Computed values

At the PBEsol level, Y<sub>2</sub>N in R-3m (remark: without LO-TO splitting) shows a top zone-centre optical mode of 389 1/cm.